Within RPBE//rev-vdW-DF2, the surface reaction CHC(O)O_ads → CO2_ads + CH_ads over Ru(10-11) (remark: not checked against measurements) is found to have an energy of reaction with all species adsorbed separately of -0.70 eV.

The reaction FC6H4NH2 → C6H5FN* + H* (by N-H scission) on clean Mo(110) (simulation cell cross-section 1.12 nm²) was studied in r²SCAN+rVV10 (remark: not checked against measurements), where its reaction energy to the adsorbed products relative to the separated reactants (annealed surface) equals -3.88 eV.